r2SCAN+U run on CaLaFeWO6 [P1] finished: W 5d orbital occupancy per atom = 3.2, centroid of the occupied W 5d PDOS (E_VBM = 0) = -5.48 eV, O 2p orbital occupancy per atom = 5.0, centroid of the occupied O 2p PDOS (E_VBM = 0) = -4.52 eV
r2SCAN+rVV10 run on Bi2ZnCaSr [Cmc2_1] finished: Zn 3d orbital occupancy per atom = 10, centroid of the occupied Zn 3d PDOS (E_VBM = 0) = -7.64 eV, Bi 6s orbital occupancy per atom = 1.8, centroid of the occupied Bi 6s PDOS (E_VBM = 0) = -10.96 eV, Bi 6p orbital occupancy per atom = 4.8, centroid of the occupied Bi 6p PDOS (E_VBM = 0) = -2.21 eV
r2SCAN+rVV10 run on C20H30N4O10 [P-1] finished: N 2p orbital occupancy per atom = 3.0, centroid of the occupied N 2p PDOS (E_VBM = 0) = -5.37 eV
r2SCAN run on SnPd2BaS4 [C2] finished: Sn 5p orbital occupancy per atom = 2.1, S 3p orbital occupancy per atom = 4.7, centroid of the occupied S 3p PDOS (E_VBM = 0) = -2.66 eV
r2SCAN run on CuPt4Ba2As3 [P-4m2] finished: As 4s orbital occupancy per atom = 1.7, occupied As 4s band center relative to the Fermi level = -11.61 eV, As 4p orbital occupancy per atom = 3.8, occupied As 4p band center relative to the Fermi level = -4.08 eV
r2SCAN run on PtRhRe6 [P-6m2] finished: Re 5d orbital occupancy per atom = 5.9, occupied Re 5d band center relative to the Fermi level = -3.17 eV, Rh 4d orbital occupancy per atom = 8.2, occupied Rh 4d band center relative to the Fermi level = -3.04 eV, Pt 5d orbital occupancy per atom = 8.7, occupied Pt 5d band center relative to the Fermi level = -4.51 eV
r2SCAN run on TiFePt3 [C2/c] finished: Ti 3d orbital occupancy per atom = 2.8, occupied Ti 3d band center relative to the Fermi level = -2.58 eV, Fe 3d orbital occupancy per atom = 6.5, occupied Fe 3d band center relative to the Fermi level = -3.31 eV, Pt 5d orbital occupancy per atom = 9.0, occupied Pt 5d band center relative to the Fermi level = -3.77 eV
r2SCAN run on CuRhRuGe [F-43m] finished: Ge 4s orbital occupancy per atom = 1.3, occupied Ge 4s band center relative to the Fermi level = -9.75 eV, Ge 4p orbital occupancy per atom = 2.8, occupied Ge 4p band center relative to the Fermi level = -4.51 eV
r2SCAN run on AuPd8Te2 [C2/m] finished: Pd 4d orbital occupancy per atom = 9.3, occupied Pd 4d band center relative to the Fermi level = -2.58 eV, Au 5d orbital occupancy per atom = 9.7, occupied Au 5d band center relative to the Fermi level = -3.91 eV, Te 5s orbital occupancy per atom = 1.7, occupied Te 5s band center relative to the Fermi level = -12.44 eV
r2SCAN run on BaSr2In2O6 [I4mm] finished: Ba 5p orbital occupancy per atom = 5.9, centroid of the occupied Ba 5p PDOS (E_VBM = 0) = -11.03 eV, In 5s orbital occupancy per atom = 0.6, centroid of the occupied In 5s PDOS (E_VBM = 0) = -5.12 eV, In 5p orbital occupancy per atom = 0.8, centroid of the occupied In 5p PDOS (E_VBM = 0) = -2.95 eV
r2SCAN run on Pd2Ni2Ti2HfAs4 [Pm] finished: Pd 4d orbital occupancy per atom = 9.1, occupied Pd 4d band center relative to the Fermi level = -4.19 eV, As 4s orbital occupancy per atom = 1.6, occupied As 4s band center relative to the Fermi level = -12.22 eV, As 4p orbital occupancy per atom = 3.8, occupied As 4p band center relative to the Fermi level = -4.35 eV
r2SCAN+U run on UYbBa2O6 [P-1] finished: Ba 5p orbital occupancy per atom = 5.9, centroid of the occupied Ba 5p PDOS (E_VBM = 0) = -12.01 eV, Yb 5d orbital occupancy per atom = 1.2, centroid of the occupied Yb 5d PDOS (E_VBM = 0) = -3.45 eV, Yb 4f orbital occupancy per atom = 13, centroid of the occupied Yb 4f PDOS (E_VBM = 0) = -2.01 eV